First-principles data

AlZn3Ag3(0001) (P63/m), 11.1 Å thick film; PBEsol (remark: doubtful); density of states within about 0.2 eV of the Fermi level: 0.239 states/eV per atom
Pt2ZnGe2, (11-20) film, about 9 Å thick (on the ordered crystal's own axes), with Ni for the outermost Pt; r²SCAN; work function: 4.51 eV
ZrNbSb (Pnma); optB88-vdW (remark: doubtful: it includes the strain energy of another functional's geometry); formation energy: -0.41 eV/atom
AlGaInP3(110) (Cmc21), 11.6 Å thick film; r2SCAN+D3(BJ); surface energy: 0.93 J/m2
Mn6YGe6(10-11) (P6/mmm), 11.6 Å thick film; r²SCAN; magnetic moment: 1.34 μB/atom
Al3P2As (P21), Sn at the P position (SnP) (site 2 of 2), 1 of 16 replaced; LDA; calculated widest gap near the Fermi level: 1.190 eV; calculated gap between filled and empty levels: 0.000 eV
HgSn2PbTe4 (P2/m), neutral Pb on the Hg site (PbHg), 32-site supercell, all Δμ = 0 relative to the elemental phases; BEEF-vdW (remark: doubtful: it includes the strain energy of another functional's geometry); formation energy: -0.83 eV
NiSe2V2O10 (P-1), neutral Se vacancy, 30-atom cell, from the pure elements; PBEsol; formation energy: 4.10 eV